First-principles data

Formula & Space group & System & Functional & Remark & Result \\
\hline
Co-Cu compound Co$_{5}$Cu$_{2}$ & R-3m, No. 166 & (11-20) slab, 4.9 Å film & SevenNet-l3i5 (machine-learned potential) & - & surface formation energy 2.4 J/m^2 \\
Sb2AsS2 & C2/m & Mo substituting for Sb (3-fold site), 1 in 12 & rVV10 & - & near-E$_{F}$ spin polarization 33.91 %; M$_{tot}$ per cell 2.987 μB; max. atomic spin moment m$_{s}$ 1.873 μB \\
Ti2PdSi2 & P4/mbm & (100) surface, 6.2 Å film & optB86b-vdW & - & workfunction 3.9 eV \\
CrMoCN & P-3m1, No. 164 & (11-20) slab, 6.9 Å film & GGA-PBEsol & - & surface formation energy 3.3 J/m^2 \\
ordered In$_{0.25}$Ga$_{0.5}$Al$_{0.25}$As & I-4, No. 82 & - & r2SCAN+D3(BJ)-ATM & - & calculated maximum gap around the Fermi energy 1.180 eV; calculated energy separation between the highest filled and lowest empty states 1.180 eV \\
zinc zirconium germanide (Zn$_{2}$ZrGe$_{2}$) & Cmcm, No. 63 & (001) slab, 3.8 Å film & HISS & - & workfunction 4.4 eV \\
Ti-Mn-Al compound TiMn$_{2}$Al & P4/mmm, No. 123 & Re replacing Mn, 1 in 16 & PBEsol+DMFT & - & largest long-lived d-shell local moment in the paramagnetic state 1.551 μB; instantaneous d-shell moment (maximum over sites) 2.396 μB \\
Hf-Pd-Ag compound HfPd$_{14}$Ag & P4/mmm, No. 123 & neutral Pd vacancy defect (site 3 of 5), 32-atom cell, from the pure elements & AM05 & doubtful: it includes the strain energy of another functional's geometry & formation enthalpy 1.9 eV \\